Calculated properties

Task: estimate the r²SCAN result for alpha-PdBi2 [C2/m, #12].
Answer: Pd–Bi nearest-neighbor distance 2.86 Å

Q: What does r²SCAN+rVV10 give for GeTeBr [C2/m, #12]?
A: The Ge–Br nearest-neighbor distance is 2.40 Å and the shortest Te–Te bond length is 2.77 Å.

Task: estimate the r²SCAN result for K3Ca2PuO6 [C2/m].
Answer: Pu–O nearest-neighbor distance 2.17 Å, Ca–O nearest-neighbor distance 2.39 Å and K–O nearest-neighbor distance 2.71 Å

Task: estimate the r²SCAN result for Sr2Mg16Zn [R3m].
Answer: Mg–Zn nearest-neighbor distance 2.92 Å, shortest Mg–Mg bond length 2.98 Å, Sr–Zn nearest-neighbor distance 3.48 Å and Sr–Mg nearest-neighbor distance 3.68 Å

Q: What does r²SCAN give for Ca6MgIn5 [Cmmm, #65]?
A: The Ca–In nearest-neighbor distance is 3.25 Å and the Ca–Mg nearest-neighbor distance is 3.36 Å.

Q: What does r²SCAN give for Zn4GaAl4 [I4/mmm, #139]?
A: The shortest Zn–Zn bond length is 2.71 Å, the shortest Al–Al bond length is 2.76 Å and the Ga–Al nearest-neighbor distance is 2.81 Å.

Q: What does r²SCAN give for BaMg9Ga2 [I41/amd, #141]?
A: The Mg–Ga nearest-neighbor distance is 2.89 Å and the Ba–Mg nearest-neighbor distance is 3.75 Å.

Task: estimate the r²SCAN result for CsPtO3 [P63/mmc].
Answer: Pt–O nearest-neighbor distance 1.99 Å and Cs–O nearest-neighbor distance 3.19 Å

Q: What does r²SCAN+U give for FeV(PO4)2 [P1, #1]?
A: The P–O nearest-neighbor distance is 1.50 Å, the Fe–O nearest-neighbor distance is 1.90 Å and the V–O nearest-neighbor distance is 1.92 Å.

Q: What does r²SCAN give for Pd4InAl3 [R3]?
A: The Pd–Al nearest-neighbor distance is 2.55 Å and the Pd–In nearest-neighbor distance is 2.69 Å.

Q: What does r²SCAN+rVV10 give for C9H4Cl6O4 [P21, #4]?
A: The H–O nearest-neighbor distance is 1.01 Å, the C–H nearest-neighbor distance is 1.09 Å, the C–O nearest-neighbor distance is 1.22 Å, the shortest C–C bond length is 1.34 Å and the C–Cl nearest-neighbor distance is 1.68 Å.

Task: estimate the r²SCAN+rVV10 result for BaAg2SnAs [I4mm].
Answer: Sn–As nearest-neighbor distance 2.68 Å, Ag–Sn nearest-neighbor distance 2.76 Å and Ba–As nearest-neighbor distance 3.51 Å

Task: estimate the r²SCAN result for L21 SmAg2In.
Answer: Ag–In nearest-neighbor distance 3.04 Å and Sm–Ag nearest-neighbor distance 3.04 Å

Task: estimate the r²SCAN result for C15 Laves phase GdRu2.
Answer: shortest Ru–Ru bond length 2.68 Å and Gd–Ru nearest-neighbor distance 3.14 Å

Task: estimate the r²SCAN result for Sc6Rh7Al16 [Fm-3m, #225].
Answer: Rh–Al nearest-neighbor distance 2.51 Å and Sc–Al nearest-neighbor distance 2.95 Å

Q: What does r²SCAN give for ScBeB4 [Pbam]?
A: The shortest B–B bond length is 1.67 Å, the Be–B nearest-neighbor distance is 2.14 Å and the Sc–B nearest-neighbor distance is 2.47 Å.

Q: What does r²SCAN give for SrBOF3 [P21/c, #14]?
A: The B–O nearest-neighbor distance is 1.42 Å, the B–F nearest-neighbor distance is 1.44 Å and the Sr–F nearest-neighbor distance is 2.52 Å.

Task: estimate the r²SCAN result for Hf5Mn4Ir [P4/mmm, #123].
Answer: Hf–Mn nearest-neighbor distance 2.72 Å and Hf–Ir nearest-neighbor distance 2.82 Å

Task: estimate the r²SCAN+U+rVV10 result for CuGa2Cl8 [P21/c, #14].
Answer: Ga–Cl nearest-neighbor distance 2.12 Å and Cu–Cl nearest-neighbor distance 2.31 Å

Q: What does r²SCAN+rVV10 give for FrEuI3 [Cmcm]?
A: The Eu–I nearest-neighbor distance is 3.21 Å and the Fr–I nearest-neighbor distance is 3.93 Å.

Q: What does r²SCAN+U give for Fe4O3F5 [Imm2]?
A: The Fe–O nearest-neighbor distance is 1.88 Å and the Fe–F nearest-neighbor distance is 2.01 Å.

Q: What does r²SCAN give for Y3RuSn3 [C2/m, #12]?
A: The Ru–Sn nearest-neighbor distance is 2.63 Å, the shortest Sn–Sn bond length is 2.94 Å, the Y–Sn nearest-neighbor distance is 3.06 Å and the Y–Ru nearest-neighbor distance is 3.07 Å.

Q: What does r²SCAN+rVV10 give for CsBeAs [C2/m, #12]?
A: The Be–As nearest-neighbor distance is 2.22 Å and the Cs–Be nearest-neighbor distance is 3.50 Å.

Task: estimate the r²SCAN result for Hf2Pd4Au3 [C2/m, #12].
Answer: Pd–Au nearest-neighbor distance 2.81 Å, Hf–Pd nearest-neighbor distance 2.82 Å and shortest Au–Au bond length 2.84 Å

Q: What does r²SCAN give for Sc6Ir5Al [Immm]?
A: The Sc–Ir nearest-neighbor distance is 2.77 Å and the Sc–Al nearest-neighbor distance is 2.83 Å.

Q: What does r²SCAN give for Mg6PtAu12 [R-3, #148]?
A: The Pt–Au nearest-neighbor distance is 2.76 Å and the Mg–Au nearest-neighbor distance is 2.77 Å.

Q: What does r²SCAN give for Ag5Al6 [C2/m, #12]?
A: The shortest Al–Al bond length is 2.73 Å, the Ag–Al nearest-neighbor distance is 2.76 Å and the shortest Ag–Ag bond length is 2.81 Å.

Task: estimate the r²SCAN result for YCuSi2 [P21/m, #11].
Answer: Cu–Si nearest-neighbor distance 2.29 Å and Y–Si nearest-neighbor distance 3.01 Å

Q: What does r²SCAN give for SrZnIn2 [Cmcm, #63]?
A: The Zn–In nearest-neighbor distance is 2.83 Å and the Sr–Zn nearest-neighbor distance is 3.35 Å.

Task: estimate the r²SCAN result for CaLaGa3 [Cmcm, #63].
Answer: shortest Ga–Ga bond length 2.48 Å, Ca–Ga nearest-neighbor distance 3.15 Å and La–Ga nearest-neighbor distance 3.33 Å

Task: estimate the r²SCAN result for Ca3Pd2Au9 [Immm, #71].
Answer: shortest Au–Au bond length 2.67 Å, Pd–Au nearest-neighbor distance 2.79 Å, Ca–Pd nearest-neighbor distance 2.99 Å and Ca–Au nearest-neighbor distance 3.17 Å

Task: estimate the r²SCAN result for Y6Pd13Al4 [Im-3m, #229].
Answer: Pd–Al nearest-neighbor distance 2.57 Å and Y–Pd nearest-neighbor distance 2.85 Å